DFT results

ThTe2At2 in C2/m | r2SCAN+rVV10 | calculated minimum direct band gap: 1.14 eV | calculated Eg^SOC: 0.83 eV | calculated direct band gap with SOC: 0.88 eV
NaAcNbN3 in C2/c | HSE06 | calculated minimum direct band gap: 1.87 eV | calculated Eg^SOC: 1.71 eV | calculated direct band gap with SOC: 1.84 eV